Crystal; Space group; Case; Theory; Remark; Result
interstitial Sc in amorphous BN with sp²-hybridized bonding; -; charge state +3, EF at midgap, averaged over the lowest-energy site of each cell; DFT (r2SCAN); "not checked against measurements; the glass is a bond-switching model; the glass settled further in some cells"; "solution energy (against bulk Sc) -0.03 eV; solution energy (against a free Sc atom) -4.04 eV"
alpha-aluminum oxide; R-3c; substitutional C on the O site, charge state 0, 2 unpaired spins; DFT (r2SCAN); -; displacement of C from the lattice site 0.09 Å
bare wurtzite ZnO(10-10); -; "surface Zn atom (bonded to 3 O, and to I of the adsorbate; level with the adsorbate-free surface's top heavy atom) beside reacted SiH2I2 (split into H2ISi (on O and Zn) and I (on Zn)), coverage 0.75 per nm²"; r2SCAN ΔSCF on r2SCAN+rVV10 geometries; "its lab check passed, but had no case like this; other products may be lower"; "core-level Zn 2p3/2 binding-energy shift (relative to the substrate's own line) 0.32 eV; initial-state part of the Zn 2p3/2 shift (relative to the substrate's own line) 0.35 eV; final-state (screening) part of the Zn 2p3/2 shift (relative to the substrate's own line) -0.03 eV"
the aqueous cleavage of the Al-As bond of Al(OH)2(H2O)-AsH2 (a cluster model of AlAs) by HF; -; 3 further explicit waters, etchant at 1 mol/L, a path on which the metal first binds the new group; ωB97M-V/SMD//B3LYP-D4; "this method missed its lab check; includes the metal's uptake of water; the metal may hold too few waters"; Gibbs energy of the product complex relative to the separated reactants (25 °C) -113.5 kJ/mol
4H-SiC; P63mc; Be on Si's site next to Ti on Si's site, 4H polytype, charge -1, spin 1/2, on the hexagonal site of Si and the quasi-cubic site of Si, about C1 symmetry, nucleus: Si with 4 C at 1.86 to 1.90 Å, 1.86 Å from the atom with the most spin, the 2nd highest in isotropic coupling's size of 3 such; PBEsol on HSE06 geometries; -; net spin on the atom (in its Voronoi cell) 0.007 electrons
non-crystalline In-Zn oxide of metal composition In:Zn = 1:1; -; 90 O atoms, defect-free quenched configuration #6; LAK on r2SCAN geometries; "such values missed their lab check; a learned potential made the glass"; "mean size of the quadrupole coupling C_Q of ¹⁷O (over all) 2.47 MHz; mean size of the quadrupole coupling C_Q of ¹⁷O (over the 15 bonded to 3 metals) 3.78 MHz; mean size of the quadrupole coupling C_Q of ¹⁷O (over the 72 bonded to 4 metals) 2.26 MHz; mean size of the quadrupole coupling C_Q of ¹⁷O (over the 3 bonded to 5 metals) 0.84 MHz"
pre-reaction complex of the gas-phase protolysis RhF6 + (CH3)2NNH2 → Rh(CH3N(CH3)NH)F5 + HF; -; spin quartet; PBE0-D3(BJ)//ωB97X-D3(BJ); not checked against measurements; enthalpy at 298 K relative to the separated reactants -326.9 kJ/mol
decomposition of RhCl(CO)2* to RhCl(CO)* + CO* on CH3-covered Al/Rh-terminated RhAl(110) at 5.9 CH3/nm²; -; in-plane cell area 1.01 nm²; harmonic transition-state theory on RPBE//rev-vdW-DF2; "it may split as it lands; may be too fast, as any rise to the separated fragments isn't counted"; "log10 of the forward rate constant in s⁻¹ (200 °C) 8.6; log10 of the forward rate constant in s⁻¹ (300 °C) 9.3; log10 of the forward rate constant in s⁻¹ (400 °C) 9.8"
Nb2N (diniobium nitride); P-31m; substitutional Cr on the Nb site; RPBE on r2SCAN geometries; -; magnetic moment of Cr 1.90 μB
Rh(111) surface step CH3OH(a) → CH3O(a) + H(a) (1.9 MeCp/nm² preadsorbed); -; in-plane cell area 1.57 nm²; RPBE//rev-vdW-DF2; not checked against measurements; reaction energy (each species adsorbed separately) 0.21 eV
alpha-quartz GeO2; P3121; F on O's site next to F on O's site, charge +1, spin 1/2, about C1 symmetry, nucleus: Ge with 4 O at 1.73 to 1.74 Å, 3.39 Å from the atom with the most spin; DD-PBE0 on HSE06 geometries; "this charge is never the stable one; the sign means little, as η is near 1"; quadrupole coupling eQVzz/h of ⁷³Ge 16.4 MHz
Si(001)-(2×1) slab with the remaining surface sites passivated by hydrogen; -; "band of the C-Si stretch of SiH2 bonded to C and Cl (mixed with the Si-C stretch of C bonded to four Si; one mode per cell) at the reacting site after the step SiH2Cl2(g) → SiH2Cl* + Cl* (at the two atoms of one dimer (bare Si and bare C)), in-plane cell area of 2.4 nm²"; rev-vdW-DF2; the product may have lower forms; mean length of the stretching bonds 1.897 Å
first transition state in the aqueous cleavage of the Si-C bond of Si(OH)3-C6H5 (a cluster model of a low-k film, as made or after a plasma) by OH⁻; -; "3 further explicit waters, etchant at 1 mol/L, associative path; at this point: Si-O forms"; B3LYP-D4/C-PCM; -; "Si-C distance (bond to the leaving group) 1.864 Å; magnitude of the imaginary frequency 189 cm-1; Si-O distance (forming bond) 2.353 Å; angle between the forming bond and the bond to the leaving group 82 degrees"
pristine amorphous HfO2 surface; -; etch step CH3F(g) → CH3 (on 1 O) + F (on 1 Hf), with the surface's O-Hf formed, and Hf-O parted (CH3F breaking its C-F bond), surface area of 1.19 nm² per cell; HSE06-D3(BJ)//r2SCAN+rVV10; "not checked against measurements; one patch of a glass that a learned potential made"; "activation barrier (from the adsorbed state) 1.25 eV; transition-state energy (relative to the separated reactants) 0.30 eV; reverse barrier 2.20 eV"
GaN (gallium(III) nitride); P63mc; N recoil, hexagonal wurtzite lattice, struck atom bound to 4 gallium atoms, cell of 192 atoms at 0 K, a single 29.7 eV recoil in the [-0.37 1 -0.63 0.32] direction, 20° from heading straight for a bonded atom, initial line of flight missing the gallium atom 1.8 Å ahead by 0.7 Å; DFT (r2SCAN); "not checked against measurements; may depend on the k-points and the cell's size"; potential energy over the perfect crystal's (at the trajectory's highest frame) 23.72 eV
protolytic elimination of CH3OH from Si(OCH3)4 + HBr to form SiBr(OCH3)3 in the gas phase; -; -; CCSD(T)//ωB97X-D3(BJ); -; reaction enthalpy at 298 K 18.6 kJ/mol